Calculated properties

According to GGA-PBEsol, the (112̄0) F2 Ni1 Pd1 surface (space group R3̄m) (8.6-Å-thick slab) has a work function Φ of 4.54 eV.

At the GGA-PBEsol level, the (101) In1 Pd2 Pu2 surface (space group P4/mbm) (3.5-Å-thick slab) (remark: not the ground state) shows an average DOS within approximately ±0.2 eV of the Fermi level of 4.415 states/eV per atom, a spin polarization near the Fermi level of 89.75 % and a maximum spin magnetic moment on a single atom of 5.393 μB.

At the optPBE-vdW level, Ge incorporated on the Al sublattice (Ge(Al)) in Al2 W1 Zn1 (space group I4/mmm) (1/18 substitution) shows an average DOS within approximately ±0.4 eV of the Fermi level of 0.180 states/eV per atom.

According to r²SCAN, a neutral Te vacancy defect (Vac(Te)) (next to 2 Bi, 3 Na and 1 Sb) in Bi1 Na2 Sb1 Te4 (space group P2/m) (supercell of 32 atoms) has a calculated max. energy gap near EF of 0.791 eV and a calculated E_gap (HOMO-LUMO) of 0.791 eV.